{"compound": "orthorhombic BaAuZn₂Ga", "space_group": "Imm2", "method": "MACE-MPA-0 (machine-learned potential)", "formation energy from the elements [eV/atom]": -0.4}
{"compound": "cubic LiYPtSn", "space_group": "F4̄3m", "method": "DFT (r2SCAN)", "calculated energy band gap [eV]": 0.9}